Computed values

According to r2SCAN+rVV10, the reaction O-H* + O-Mg(C5H5)* → (O)2Mg* + CpH (later ligand exchange; following O-H* + MgCp2 → O-Mg(C5H5)* + CpH; the grafted Mg is bonded to two O and one OH of the surface) on (001) surface of monoclinic HfO2, hydroxylated with 7.6 bridging OH per nm² (simulation cell of area 1.06 nm²) has a zero-point correction to the activation barrier of -0.11 eV and a zero-point correction to the reaction energy (to the separated products) of -0.02 eV.
At the r2SCAN+rVV10 level, the etch step (*N)2(*NH)SiF + HF(g) → (*N)(*NH)SiF2 + *NH (HF breaking the Si-N back bond (to *N), with a neighbouring group of the surface as the proton's relay) on amorphous Si3N4 functionalized with NH2 (4.3/nm²) and NH (4.3/nm²) (at the silicon atom that originally has one 1.61 Å Si-F bond and 1.70, 1.78 and 1.82 Å Si-N bonds, losing the 1.82 Å bond, 1.16 nm² per cell) (remark: one patch of a glass that a learned potential made; one site of one small amorphous model; the surface is metastable, as it has a lower form) shows a zero-point correction to the activation barrier (from an intermediate) of -0.14 eV, a zero-point correction to the transition-state energy (relative to the separated reactants) of 0.08 eV and a zero-point correction to the adsorption energy before reaction of 0.09 eV.